When Si3C5 in P-43m is calculated with r²SCAN, the shear modulus (Hill average) is 231.8 GPa, the Young's modulus (Hill average) is 531.9 GPa, the Poisson's ratio (Hill average) is 0.147, the Vickers hardness (empirical estimate) is 35.01 GPa, the longitudinal speed of sound in a polycrystal is 13.11 km/s and the transverse speed of sound in a polycrystal is 8.434 km/s.